DFT results

SrGeS2O8 [R-3m, no. 166] by HSE06 => theoretical energy gap 5.17 eV
Be2ZnCd2SSe4 [Cm], Cm order with 67% unlike pairs by HSE06 => theoretical energy gap 2.55 eV
Sr3LiPd3 [Cmcm], +5.4% shear strain between [010] and [100] by HSE12s => theoretical energy gap 0.00 eV
SrAg4Sn [F-43m] by LDA => theoretical energy gap 0.00 eV
SrTaNO2 [Pmc21, no. 26], +2% axial strain along [010] at fixed cross-section by HSE06 => theoretical energy gap 2.37 eV; vs experimental value: unstrained SrTaNO2 (perovskite, I4/mcm): band gap = 2.2 eV
Ta4V3CrFe4 [P2/m, no. 10] by r²SCAN => theoretical energy gap 0.00 eV
RhSn [R-3m, no. 166] by r²SCAN => theoretical energy gap 0.00 eV
VMo2TaSe8 [P3m1, no. 156], ε_[11-20] = +0.75%, uniaxial by HSE06 => theoretical energy gap 0.00 eV
Y3FeInS7 [P63, no. 173], at the lattice parameters of La3FeInS7 by PBEsol+DMFT => theoretical energy gap 1.16 eV
C8H6CrO4 [P-1, no. 2] by evGW0@r2SCAN => theoretical energy gap 4.95 eV
Pt5Si3 [Pbam, no. 55] by r2SCAN+SOC => theoretical energy gap 0.00 eV
YTiPd6 [Pmm2] by HSE06 => theoretical energy gap 0.00 eV
ordered Sn0.5Ge0.5O2 [Cmmm, no. 65], biaxial ε_∥ = -2.4%, (100) plane by HSE06 => theoretical energy gap 3.37 eV
NaNbO3 [P4mm] by TASK => theoretical energy gap 2.65 eV; vs experimental value: NaNbO3 (Pbcm): band gap = 3.4 eV (approximate typical value)
Ca2Ir4ZnSi3 [P-4m2] by PBEsol => theoretical energy gap 0.00 eV
Nb2PtPd3 [Pmm2, no. 25] by OFR2 => theoretical energy gap 0.00 eV
MgCdNi4Ga2 [Cmmm] by LDA (VWN) => theoretical energy gap 0.00 eV
HgSnBi2 [Fm-3m, no. 225], under 1.5 GPa by HSE06 => theoretical energy gap 0.00 eV
CsLiCdSe2 [P2/c, no. 13] by HSE06 => theoretical energy gap 2.86 eV
ordered GeS0.625Se0.125Te0.25 [P2/m, no. 10] by PBEsol => theoretical energy gap 0.00 eV
IrSn [Cmcm] by r²SCAN => theoretical energy gap 0.00 eV
HfVO4 [C2/m, no. 12] by PBEsol+DMFT => theoretical energy gap 0.72 eV
NbTi4N5 [I4/mmm] by rev-vdW-DF2 => theoretical energy gap 0.00 eV
Ga7AsSb6 [I-4m2, no. 119] by LDA => theoretical energy gap 0.00 eV
V4NO [I41md, no. 109], at the lattice parameters of Ti4NO by vdW-DF2 => theoretical energy gap 0.00 eV
BaBi2HfO6 [R3, no. 146] by DD-RSH-CAM => theoretical energy gap 4.63 eV
Mn2FeAs [F-43m, no. 216] by OFR2 (remark: doubtful) => theoretical energy gap 0.00 eV
ordered BiSbS0.5Te2.5 [R3m, no. 160], ε_[11-20] = +2%, uniaxial by PBEsol0 => theoretical energy gap 1.19 eV
Pd4Cu3Ge [I4/mmm, no. 139], biaxial ε_∥ = -1.2%, (001) plane by r²SCAN => theoretical energy gap 0.00 eV
Li2Au2SeS [C2/m] by PBE0 => theoretical energy gap 2.56 eV
MnFeNi4Ga2 [P4/mmm, no. 123], ε_[001] = +2%, uniaxial by HISS (remark: doubtful: it relaxed to a cell whose proportions differ from the given one's by over 8%) => theoretical energy gap 0.00 eV
Ba3Cu [Cmmm, no. 65], at the lattice parameters of Ba3Ni by HSE06 => theoretical energy gap 0.00 eV